Simulation summary

Compound, Space group, Case, Theory, Remark, Result
C2 Hf1 Ti1 W1, R3m, using the HfVWC₂ cell parameters, DFT-PBE, -, average DOS within approximately ±0.2 eV of the Fermi level 0.313 states/eV per atom
cubic Nb₃Sn, -, "ε_biax = +1.5% in the (001) plane, all other strains zero", DFT (LDA), -, average DOS within approximately ±0.2 eV of the Fermi level 1.409 states/eV per atom
C1 Hf4 N3, Pm3̄m, -, DFT-PBE, -, average DOS within approximately ±0.2 eV of the Fermi level 0.263 states/eV per atom
shandite Ni₃Sn₂S₂, -, uniaxial strain ε = -2.4% along [0001], LDA+SOC, -, average DOS within approximately ±0.2 eV of the Fermi level 0.466 states/eV per atom
β-Sn, -, under 2 GPa pressure, LDA+SOC, -, average DOS within approximately ±0.2 eV of the Fermi level 0.434 states/eV per atom; Fermi velocity averaged over the Fermi surface 13.18 10⁵ m/s
N1 V1, P6̄2m, using the TaN cell parameters, vdW-DF-cx, doubtful, average DOS within approximately ±0.2 eV of the Fermi level 0.419 states/eV per atom
AuAgZn2, Fm-3m, -, r2SCAN+rVV10, -, average DOS within approximately ±0.2 eV of the Fermi level 0.225 states/eV per atom; Fermi velocity averaged over the Fermi surface 14.92 10⁵ m/s
C4 Mo1 V1 W2, Pmm2, -, DFT (r2SCAN), -, average DOS within approximately ±0.2 eV of the Fermi level 0.392 states/eV per atom; Hill shear modulus 228.2 GPa; Young's modulus E in the Hill approximation 565.1 GPa; Voigt-Reuss-Hill Poisson ratio ν_VRH 0.238; longitudinal sound speed in the polycrystalline material 7.585 km/s; polycrystalline transverse sound velocity 4.446 km/s
Mo2 Ta1, I4/mmm, using the WMo₂ cell parameters, DFT (r2SCAN), -, average DOS within approximately ±0.2 eV of the Fermi level 0.394 states/eV per atom; Fermi velocity averaged over the Fermi surface 8.465 10⁵ m/s
MoRh3, P-6m2, -, DFT-PBEsol, -, "average DOS within approximately ±0.2 eV of the Fermi level 1.133 states/eV per atom; Fermi velocity averaged over the Fermi surface 3.596 10⁵ m/s; Drude ħω_p (rms average over x, y and z) 6.194 eV; Drude ħω_p (ab-plane component) 6.895 eV; c-axis Drude plasma frequency 4.474 eV; bulk resistivity × MFP, directional mean 6.378 10⁻¹⁶ Ω m²"
CsCl-type MgLa, -, -, DFT (r2SCAN), -, average DOS within approximately ±0.2 eV of the Fermi level 1.014 states/eV per atom; Fermi velocity averaged over the Fermi surface 3.489 10⁵ m/s; Hill shear modulus 20.38 GPa; Young's modulus E in the Hill approximation 51.01 GPa; elastic stiffness c11 45.04 GPa; elastic stiffness c12 28.82 GPa
AlB2-type ScB₂, P6/mmm, -, WC, -, average DOS within approximately ±0.2 eV of the Fermi level 0.304 states/eV per atom; Fermi velocity averaged over the Fermi surface 6.061 10⁵ m/s